Calculated properties

| crystal | space group | method | result |
|---|---|---|---|
| Y2Rh4Ga3Al | P-4m2 | DFT-r2SCAN | position of the reflectivity dip 600 nm; R$_{min}$ at the reflectivity dip 53 % |
| Ca$_{5}$Ga$_{2}$Sb | I4/mcm, No. 140 | DFT-r2SCAN | maximum ρλ over the transport axes 58.9 ×10⁻¹⁶ Ω m²; degree of spin polarization of the current -20 % |
| Ag$_{2}$F$_{7}$Zr | C2/c, No. 15 | DFT-r2SCAN | electron effective mass m* 4.40 m_0 |
| Ge$_{4}$PdSr$_{2}$Zn$_{3}$ | P$\bar{4}$m2, No. 115 | DFT-r2SCAN | C$_{11}$ 102 GPa; C$_{12}$ 48.4 GPa; C$_{13}$ 53.5 GPa; C$_{33}$ 116 GPa; C$_{44}$ 36.9 GPa; C$_{66}$ 29.1 GPa |
| Ge$_{2}$Te$_{2}$Zr$_{5}$ | Cmce, No. 64 | DFT-r2SCAN | lightness in the CIE L*a*b* color space 73; color coordinate a* 3; b* value 4; CIELAB chroma C* 5 |
| Ru$_{2}$Sc$_{2}$Zr | Cmmm, No. 65 | DFT-r2SCAN | Sc 3d partial density of states at the Fermi level per eV per Sc atom 0.54; Zr 4d partial density of states at the Fermi level per eV per Zr atom 0.30; Ru 4d partial density of states at the Fermi level per eV per Ru atom 0.19 |
| In$_{4}$IrS | Imma, No. 74 | DFT-r2SCAN | occupation n_5d per Ir atom 8.2; barycentre of the filled part of the Ir 5d band referenced to the Fermi energy -2.51 eV; occupation n_5s per In atom 1.2; barycentre of the filled part of the In 5s band referenced to the Fermi energy -5.41 eV; occupation n_5p per In atom 1.7; barycentre of the filled part of the In 5p band referenced to the Fermi energy -3.83 eV |
| Ca$_{2}$GaIn$_{3}$Pt$_{2}$ | Cm, No. 8 | DFT-r2SCAN | Ca 3d partial density of states at the Fermi level per eV per Ca atom 0.29; Pt 5d partial density of states at the Fermi level per eV per Pt atom 0.19; In 5s partial density of states at the Fermi level per eV per In atom 0.053; In 5p partial density of states at the Fermi level per eV per In atom 0.42; Ga 4s partial density of states at the Fermi level per eV per Ga atom 0.052; Ga 4p partial density of states at the Fermi level per eV per Ga atom 0.41 |
| GeH$_{4}$K$_{4}$N$_{2}$O$_{3}$ | P2$_{1}$/c, No. 14 | DFT-r2SCAN | formation energy -1.09 eV per atom |
| Br$_{6}$PbU | C2/c, No. 15 | r2SCAN+rVV10 | calculated electronic band gap 1.04 eV |
| Ti2VZn | P4/mmm | DFT-r2SCAN | formation energy -0.12 eV per atom |
| Hf$_{3}$Pd$_{5}$ | P4/mmm, No. 123 | DFT-r2SCAN | B$_{0}$ 171 GPa |